{"compound": "zinc blende aluminum arsenide", "system": "biaxial ε∥ = -0.8%, (111) plane", "method": "PBEsol", "theoretical minimum vertical band gap [eV]": 1.929, "experiment": "unstrained AlAs (zincblende, F-43m): smallest direct gap = 3.14 eV (300 K, transmission)"}
{"compound": "tetragonal Al3P2As", "space_group": "I-4m2", "system": "keeping the Ga3P2As lattice", "method": "PBE", "theoretical minimum vertical band gap [eV]": 1.838}
{"compound": "rock-salt RbF", "space_group": "Fm-3m", "system": "at 3 GPa", "method": "HSE06@PBE", "theoretical minimum vertical band gap [eV]": 8.419, "experiment": "RbF (Fm-3m) at ambient pressure: band gap = 10.4 eV"}
{"compound": "hexagonal diamond silicon", "space_group": "P63/mmc", "system": "uniaxial [11-20] strain of +2.4%", "method": "PBEsol", "remark": "doubtful: the gap is so narrow that the bands may be crossed or inverted", "theoretical minimum vertical band gap [eV]": 0.715, "experiment": "unstrained Si (diamond, Fd-3m): smallest direct gap = 3.4 eV (approximate)"}